Li3MgAl2 (space group I41/amd, no. 141) was studied in r²SCAN+rVV10 (remark: 43% if the elements aren't told apart), where its Wulff area fraction of the main facet family equals 24 %.
Within DFT-HSE06, RbLi3Se2 (space group C2/m, no. 12) is found to have a calculated band gap of 3.56 eV.
Within DFT-r2SCAN, LaNbN2 (space group Pnma, no. 62) is found to have a theoretical density of 7.64 g cm⁻³, an energy relative to the most stable decomposition products of 10 meV/atom, a cohesive energy (E_coh) of 6.43 eV/atom and an electronic DOS g(EF) of 0.30 per eV per atom.
Within r²SCANh, SrMg8Cd15S24 (space group P1, no. 1) is found to have a volume of 24.7 Å³ per atom.
RuIr8 (space group I4/mmm) was studied in DFT-r2SCAN, where its E_f equals -0.03 eV/atom.
CuFe2V3O12 (space group P-1, no. 2) was studied in r²SCAN+U, where its volume equals 12.9 Å³ per atom.
MgZn2Se3 (space group Cc, no. 9) was studied in DFT-HSE06, where its E_f equals -1.04 eV/atom.
Re2C (space group P63/mmc, no. 194) was studied in DFT-r2SCAN, where its theoretical density equals 18.48 g cm⁻³, its energy relative to the most stable decomposition products equals -30 meV/atom, its cohesive energy (E_coh) equals 7.65 eV/atom and its electronic DOS g(EF) equals 0.24 per eV per atom.
Li17RhTa18O36 (space group P-3m1) was studied in DFT-HSE06, where its calculated band gap equals 2.56 eV.
Within the study of adsorption in HSE06 (starting from r²SCAN+rVV10's structures), AlTaBr8(101) surface (space group Cmcm, no. 63) is found to have a CO adsorption energy (HSE06) of 0.01 eV.
KPtGe2(110) surface (space group Cmcm, no. 63) was studied in DFT-r2SCAN, where its workfunction equals 2.59 eV.
Within DFT-PBEsol, CrB-type HfAl(021) surface is found to have a surface energy of 2.00 J/m^2.